DFT results

Within binary-encounter-Bethe (BEB) theory on Hartree-Fock orbitals with an ωB97M-V threshold, gaseous PtOCl2 (name: dichlorooxoplatinum) (remark: not checked against measurements; its ionization threshold is unsure; Hartree-Fock's electronic state may differ from DFT's; a ground state's spin is unsure) is found to have a total electron ionization (EI) cross-section maximum of 11.6 Å² and an energy of the electron-impact ionisation cross-section maximum of 81 eV. unsaturated Si bond on an Si atom bonded to one Ge, one O and one Si near the interface of HfO2/SiO2 on Si0.5Ge0.5(001) with the in-plane lattice constant of Si (0.7 Å into the Si0.5Ge0.5 from interface 1, the upper (001) face of Si0.5Ge0.5 against SiO2, total charge 0, reaction: Si• + H2O → Si-OH + H) was studied in r2SCAN+rVV10 + transition-state theory with a kT/h prefactor (remark: one path at one site in one model; the released atom ends up bonded, not free; not checked against measurements), where its log10 of the ZPE-corrected forward rate constant in s⁻¹ at 125 °C equals -11.6 and its log10 of the ZPE-corrected forward rate constant in s⁻¹ at 400 °C equals -1.4. An I atom (bonded to Hf) of intact adsorbed HfI4 on Ir(111) with one fcc-bound O atom per four top-layer Ir atoms (2×2 periodicity) (surface concentration Γ = 0.98 nm⁻²) was studied in r2SCAN+rVV10 (remark: partly dissociated, with a bond stretched by over 18%; at best metastable, as a reacted form is lower; a bond of the surface opens), where its I-Hf bond distance equals 2.77 Å and its vertical distance above the highest heavy atom of the adsorbate-free surface equals 3.9 Å. Within r2SCAN+rVV10//rev-vdW-DF2, the reaction RhCp(CO)2* → RhCp(CO)* + CO* on Rh(111) precovered with 1.9 (Cp) per nm² (1.57 nm² cell) (remark: the same calculation in rev-vdW-DF2 missed its lab check on clean surfaces' barriers; the slab's lower magnetic state isn't used) is found to have an activation energy from the adsorbed reactant of 0.08 eV, a transition-state energy relative to the gas-phase reactant of -3.58 eV and a change in apparent activation energy relative to the clean surface, both measured from the gas phase of 0.03 eV. Within HSE06 (relaxed in HSE06), amorphous indium gallium oxide (In:Ga = 1:1 in atomic ratio) with interstitial chlorine (at a site where it relaxes in charge state -1 to a chloride ion with one Cl–Ga bond of 2.51 Å and two Cl–In bonds of 2.74 and 2.79 Å, Fermi level at the CBM, relative to ½Cl2) (remark: a learned potential made the glass; not checked against measurements; one site in one model) is found to have a formation energy in charge state -1 of -0.36 eV. Within r2SCAN-D4//ωB97X-D3(BJ), gaseous GaH(NMe3) (name: hydrido(trimethylamine)gallium) (remark: not checked against measurements) is found to have a vertical ionisation energy (VIE) of 6.91 eV and an adiabatic ionisation energy of 6.54 eV. Within HISS, a V_O filled by one H in amorphous In-Ga-O, In:Ga = 1:2 (site-averaged value) (remark: a learned potential made the glass; not checked against measurements) is found to have a reaction energy per H for filling the vacancy from H2 gas (negative = favorable), charge state 0 when empty and +1 when filled, Fermi level at the CBM of 0.02 eV and a reaction energy per H for filling the vacancy from H2 gas (negative = favorable), charge state +2 when empty and +1 when filled, Fermi level at the CBM of -1.13 eV. An O atom (bonded to 1 In and 3 Zn at 1.89 to 2.28 Å) in low-density a-InGaZnO4 (ρ = 5.24 g/cm³) (sample 2, generated by quenching, no defect introduced) was studied in HSE06 on r2SCAN geometries (remark: such values missed their lab check; a learned potential made the glass), where its electric quadrupole coupling constant C_Q of the O-17 nucleus equals -2.28 MHz.